Computed values

Crystal	Symmetry	Case	Theory	Remark	Result
Pt3IrCa2Si4	C222	Ti substituting for Ca, 1/6 substitution	HSEsol	-	average DOS within approximately ±0.4 eV of the Fermi level 0.272 states/eV per atom
Ag3Br2Cl3	Cm	-	r²SCAN	-	ρ 4.782 g/cm³; mean NN distance 2.497 Å; cell parameter a 11.50 Å; unit-cell edge length b 6.196 Å; lattice parameter c 8.036 Å; angle between the a and c axes of the conventional cell 134.3 deg
PbMn2O6	P-31m	(11-20) surface, 7.4 Å film	HSE06	not the ground state	magnetization M 0.4 Bohr magnetons per atom
TiZrBa2O6	P4mm	Ta substituting for Zr, 1/4 substitution	HSE06	doubtful: it includes the strain energy of another functional's geometry	substitution energy 2.4 eV
L12 SnPd3	Pm-3m	-	mBEEF	-	calculated energy gap between occupied and unoccupied states 0.000 eV
L12 MnPt3	Pm-3m	(311) surface, 4.7 Å film	HSE06	doubtful: the result may have an error that comes from the set-up or the analysis	maximum site-projected spin moment 4.356 Bohr magnetons
CuGeO3	-	neutral Cu vacancy in a sheet, 30-atom cell	r2SCAN+rVV10	not the ground state; doubtful	E_vac − EF 7.1 eV
Hf2N2O	C2/m	(100) surface, 17.7 Å film	PBEsol	-	EA 3.0 eV
PdSe6I2	P-1	isolated sheet, N = 2 layers	LDA	-	EA 4.7 eV
Sn2Se3	R-3c	(0001) surface plane, thickness t = 9.7 Å	r2SCAN+D3(BJ)	-	average DOS within approximately ±0.2 eV of the Fermi level 0.643 states/eV per atom
Al2Ga3PAs4	P1	-	HSE06	-	calculated largest energy gap near the Fermi level 2.042 eV; calculated energy gap between occupied and unoccupied states 2.042 eV
rock-salt ZrC	Fm-3m	Ag substituting for Zr, 1 in 16	SevenNet-l3i5 (machine-learned potential)	-	substitution energy 6.5 eV
Sn3Ni2	-	(0001)-oriented slab, roughly 12 Å in thickness, outermost Sn sites occupied by Al	MGGAC	doubtful	average DOS within approximately ±0.2 eV of the Fermi level 0.440 states/eV per atom
RhKCs2F6	Fm-3m	-	HSE06	-	volume 19 Å3/atom
La8Sn5Te	I-4	-	HSE06	-	average DOS within approximately ±0.4 eV of the Fermi level 0.650 states/eV per atom
AgCuFe2O4	P-6m2	Au substituting for Ag, 1 in 4	r²SCAN	-	cell parameter a 3.028 Å; lattice parameter c 11.96 Å; average of the 2 shortest interatomic distances from the doping site 2.034 Å; atomic volume change ΔΩ/Ω0 0.001 %
WO3	P212121	S substituting for O (site 3 of 3), 1 in 24	MS0	doubtful: it includes the strain energy of another functional's geometry	substitution energy 3.7 eV
Bi2O2Te	I4/mmm	Mg substituting for Bi, 5.56% Mg-doped	r²SCAN	-	cell parameter a 3.967 Å; lattice parameter c 12.92 Å; average of the 4 shortest interatomic distances from the doping site 2.053 Å; atomic volume change ΔΩ/Ω0 -0.114 %
AlTa4Ge	P4/mcc	Nb substituting for Ta, 1/16 substitution	HISS	-	average DOS within approximately ±0.4 eV of the Fermi level 0.408 states/eV per atom
Sr2InRh3Sn4	P-4m2	-	OFR2	-	average DOS within approximately ±0.4 eV of the Fermi level 0.606 states/eV per atom
Y5S6	C2/m	-	HSE06	doubtful: it includes the strain energy of another functional's geometry	formation energy -2.3 eV/atom
AlHf3N	Cmcm	-	HISS	-	average DOS within approximately ±0.4 eV of the Fermi level 0.359 states/eV per atom
GeSb4STe6	P-3m1	Ti substituting for Sb (next to 6 Te), 1/16 substitution	HSE06	doubtful: it includes the strain energy of another functional's geometry	substitution energy -1.9 eV
ULi2N2	P-3m1	-	MS-PBEl	-	average DOS within approximately ±0.4 eV of the Fermi level 0.778 states/eV per atom; spin polarization around the Fermi energy 75.75 %; maximum site-projected spin moment 1.896 Bohr magnetons